{"formula": "clean α-Al2O3(0001)", "case": "surface Al atom (bonded to 3 O, and to Br of the adsorbate; 0.5 Å above the adsorbate-free surface's top heavy atom) beside reacted HBr (split into Br (on Al) and H (on O)), surface concentration Γ = 0.73 nm⁻²", "xc": "PBEsol ΔSCF on r2SCAN+rVV10 geometries", "remark": "its lab check passed, but had no case like this; its calibration, in a metal, may not carry over; other products may be lower", "core-level Al 2p3/2 binding energy (from the vacuum level of the adsorbate-free surface, calibrated to one measured line) [eV]": 78.56}